Crystal & Symmetry & System & Method & Remark & Result \\
\hline
Hf1 Mo2 Se1 Te7 W1 & Pm & - & DFT (r2SCAN) & - & DOS within ~0.4 eV of E$_F$ 0.294 states/eV per atom \\
SiP & - & neutral antisite Si on the P sublattice (SiP) (site 1 of 3) in a sheet, periodic cell with 36 atoms & HSE06@PBE & doubtful & calculated widest DOS gap near the Fermi level E$_F$ 1.339 eV \\
orthorhombic SrI$_2$(100) surface & Pnma & 12.6 Å thick layer & DFT-PBE & - & specific surface energy 0.07 J m⁻² \\
orthorhombic Pt$_3$Ag & Cmmm & neutral Ag monovacancy (VAg), biaxially strained by +0.5% in the (110) plane, cell of 32 atoms & r2SCAN+SOC & - & DOS within ~0.4 eV of E$_F$ 0.869 states/eV per atom \\
TiSi2 & - & (001) film, about 11 Å thick, with Zr for the outermost Ti & DFT-PBE & - & WF 2.99 eV \\
tetragonal K$_2$Se & I4/mmm & neutral Se monovacancy (VSe), biaxially strained by +1.5% in the (001) plane, cell of 24 atoms & DFT-PBEsol & - & mean outward displacement of first-shell atoms from the defect site 0.108 Å; greatest distance moved by any host atom 0.108 Å \\
In2GaAlO6 & Cm & - & DFT-PBEsol & - & calculated widest DOS gap near the Fermi level E$_F$ 1.804 eV; calculated gap between the highest occupied and lowest unoccupied levels 1.804 eV \\
Cu3Pt & Pm-3m & neutral O interstitial, 32-atom cell & DFT-PBEsol & - & greatest distance moved by any host atom 0.175 Å \\
VZn3 & Pm-3m & (111) surface, 4.3 Å film & DFT-PBEsol & - & specific surface energy 1.66 J m⁻² \\
trigonal PtSSe & P3m1 & P at the Se position (PSe) (site 3 of 4), 1/12 substitution & DFT-PBEsol & doubtful: it includes the strain energy of another functional's geometry & energy of substitution 0.14 eV \\
orthorhombic Sn$_4$Si$_3$GeO$_{16}$ & Immm & - & MACE-MPA-0 (machine-learned potential) & - & average volume per atom 10.4 Å³/atom \\
monoclinic In$_6$Se$_3$Te$_2$S & Cm & two-dimensional crystal, 1L & r2SCAN+D4 & doubtful & ionisation energy 5.93 eV \\
beta-Si$_3$N$_4$ & - & neutral Si monovacancy (VSi), 28-atom cell, N-rich growth conditions & PBE+D2 & doubtful: it includes the strain energy of another functional's geometry & formation energy E$_f$ 8.85 eV \\
monoclinic Cu$_2$NI(100) surface & C2 & 9.3 Å thick layer & DFT-PBEsol & doubtful & WF 5.49 eV \\
orthorhombic ordered NiGe$_{0.25}$Si$_{0.75}$ & Amm2 & - & SCAN & - & DOS within ~0.4 eV of E$_F$ 0.289 states/eV per atom \\
orthorhombic CdSb(010) surface & Pbca & 8.3 Å thick layer & DFT (r2SCAN) & - & calculated lowest direct bandgap 1.158 eV \\